First-principles data

glassy Al2O3–TiO2–HfO2 (53.8 mol% Al2O3, 38.5 mol% TiO2, 7.7 mol% HfO2) by r2SCAN+rVV10 (remark: a learned potential made the glass) -> mass density 3.730 g cm⁻³, Young's modulus 152 GPa, mean cation coordination number 4.96, bond length averaged over all bonds 1.868 Å, ΔE_f -3.26 eV per atom
glassy ZrO2–GeO2–HfO2 (90 mol% ZrO2, 5 mol% GeO2, 5 mol% HfO2) by r2SCAN+rVV10 (remark: a learned potential made the glass) -> mass density 5.687 g cm⁻³, Young's modulus 139 GPa, mean cation coordination number 6.50, bond length averaged over all bonds 2.130 Å, ΔE_f -3.56 eV per atom
a-Co64Ni13P23 (at.%) by r²SCAN (remark: a learned potential made the glass) -> mass density 8.007 g cm⁻³, mean coordination number ⟨r⟩ 11.8, bond length averaged over all bonds 2.465 Å, ΔE_f -0.159 eV per atom
glassy In2O3-ZnO (molar ratio 78.6:21.4) by r2SCAN+rVV10 (remark: a learned potential made the glass) -> mass density 6.822 g cm⁻³, Young's modulus 108 GPa, mean cation coordination number 5.50, bond length averaged over all bonds 2.148 Å, ΔE_f -1.75 eV per atom
a-Zr74Si12P14 (at.%) by r²SCAN (remark: a learned potential made the glass) -> mass density 6.095 g cm⁻³, mean coordination number ⟨r⟩ 11.7, bond length averaged over all bonds 3.082 Å, ΔE_f -0.594 eV per atom
glassy Ag6Sb38Te20Se36 (at.%) by r2SCAN+rVV10 (remark: a learned potential made the glass) -> mass density 5.617 g cm⁻³, Young's modulus 21.1 GPa, mean coordination number ⟨r⟩ 2.90, bond length averaged over all bonds 2.752 Å, ΔE_f -0.0981 eV per atom
glassy Sb40Te39Se21 (at.%) by r2SCAN+rVV10 (remark: a learned potential made the glass) -> mass density 5.664 g cm⁻³, Young's modulus 19.8 GPa, mean coordination number ⟨r⟩ 2.62, bond length averaged over all bonds 2.810 Å, ΔE_f -0.0713 eV per atom
amorphous In52Zn48 oxide by r2SCAN+rVV10 (remark: a learned potential made the glass) -> mass density 6.387 g cm⁻³, Young's modulus 101 GPa, mean cation coordination number 4.95, bond length averaged over all bonds 2.091 Å, ΔE_f -1.67 eV per atom
amorphous Ge71Ba17Nb12 oxide by r2SCAN+rVV10 (remark: a learned potential made the glass) -> mass density 4.422 g cm⁻³, Young's modulus 51.8 GPa, mean cation coordination number 4.99, bond length averaged over all bonds 2.082 Å, ΔE_f -2.13 eV per atom
glassy SiO2–ZrO2 (80 mol% SiO2, 20 mol% ZrO2) by r2SCAN+rVV10 (remark: a learned potential made the glass) -> mass density 2.703 g cm⁻³, Young's modulus 59.4 GPa, mean cation coordination number 4.17, bond length averaged over all bonds 1.709 Å, ΔE_f -3.08 eV per atom
amorphous Si74Al26 oxynitride with 14% N by r2SCAN+rVV10 (remark: a learned potential made the glass) -> mass density 2.444 g cm⁻³, Young's modulus 94.2 GPa, mean cation coordination number 4.06, bond length averaged over all bonds 1.685 Å, ΔE_f -2.69 eV per atom
glassy In2O3–SnO2–ZrO2 (62.6 mol% In2O3, 29.3 mol% SnO2, 8.1 mol% ZrO2) by r2SCAN+rVV10 (remark: a learned potential made the glass) -> mass density 6.748 g cm⁻³, Young's modulus 115 GPa, mean cation coordination number 5.75, bond length averaged over all bonds 2.144 Å, ΔE_f -1.89 eV per atom
amorphous hafnium aluminum oxynitride (Al/(Hf+Al) = 0.46, N/(N+O) = 0.11) by r2SCAN+rVV10 (remark: a learned potential made the glass) -> mass density 7.025 g cm⁻³, Young's modulus 149 GPa, mean cation coordination number 5.35, bond length averaged over all bonds 1.999 Å, ΔE_f -3.25 eV per atom
glassy Ge22Te65Se13 (at.%) by r2SCAN+rVV10 (remark: a learned potential made the glass) -> mass density 5.276 g cm⁻³, Young's modulus 18.3 GPa, mean coordination number ⟨r⟩ 2.52, bond length averaged over all bonds 2.645 Å, ΔE_f 0.0283 eV per atom
glassy Ta2O5–SiO2 (43.9 mol% Ta2O5, 56.1 mol% SiO2) by r2SCAN+rVV10 (remark: a learned potential made the glass) -> mass density 5.426 g cm⁻³, Young's modulus 77.9 GPa, mean cation coordination number 4.87, bond length averaged over all bonds 1.834 Å, ΔE_f -2.99 eV per atom
amorphous Sb22Sn15Ge13Se50 by r2SCAN+rVV10 (remark: a learned potential made the glass) -> mass density 5.335 g cm⁻³, Young's modulus 24.4 GPa, mean coordination number ⟨r⟩ 2.89, bond length averaged over all bonds 2.667 Å, ΔE_f -0.195 eV per atom
glassy TiO2–Ta2O5–HfO2 (88.5 mol% TiO2, 4.2 mol% Ta2O5, 7.3 mol% HfO2) by r2SCAN+rVV10 (remark: a learned potential made the glass) -> mass density 4.743 g cm⁻³, Young's modulus 119 GPa, mean cation coordination number 5.68, bond length averaged over all bonds 1.951 Å, ΔE_f -3.29 eV per atom
amorphous Si64Al36 oxide by a learned potential -> mass density 2.369 g cm⁻³, number density 70.81 atoms/nm³, mean cation coordination number 4.064
glassy HfO2–Al2O3–ZrO2 (52.8 mol% HfO2, 22.7 mol% Al2O3, 24.5 mol% ZrO2) by r2SCAN+rVV10 (remark: a learned potential made the glass) -> mass density 6.644 g cm⁻³, Young's modulus 150 GPa, mean cation coordination number 5.80, bond length averaged over all bonds 2.024 Å, ΔE_f -3.53 eV per atom
glassy TiO2–Ta2O5 (83.7 mol% TiO2, 16.3 mol% Ta2O5) by r2SCAN+rVV10 (remark: a learned potential made the glass) -> mass density 5.273 g cm⁻³, Young's modulus 108 GPa, mean cation coordination number 5.62, bond length averaged over all bonds 1.947 Å, ΔE_f -3.20 eV per atom
glassy Ta2O5–GeO2–TiO2 (35.1 mol% Ta2O5, 35.1 mol% GeO2, 29.7 mol% TiO2) by r2SCAN+rVV10 (remark: a learned potential made the glass) -> mass density 6.022 g cm⁻³, Young's modulus 87.2 GPa, mean cation coordination number 5.20, bond length averaged over all bonds 1.902 Å, ΔE_f -2.76 eV per atom
glassy As24Se76 (at.%) by a learned potential -> mass density 4.191 g cm⁻³, number density 32.36 atoms/nm³, average coordination 2.244
a-Zr78Al15Fe7 (at.%) by r²SCAN (remark: a learned potential made the glass) -> mass density 6.159 g cm⁻³, mean coordination number ⟨r⟩ 12.3, bond length averaged over all bonds 3.114 Å, ΔE_f -0.0439 eV per atom
glassy Ge33Te10.7Se56.3 (at.%) by a learned potential -> mass density 4.250 g cm⁻³, number density 31.17 atoms/nm³, average coordination 2.67